formula & system & functional & remark & ¹⁷O C_Q [MHz] \\
\hline
reduced-density amorphous InGaZnO₄ (ρ = 4.75 g cm⁻³) & O atom (bonded to 2 In, 1 Ga and 1 Zn at 2.03 to 2.21 Å), quenched, defect-free, sample ID 1 & LAK on r2SCAN geometries & such values missed their lab check; a learned potential made the glass & -1.33 \\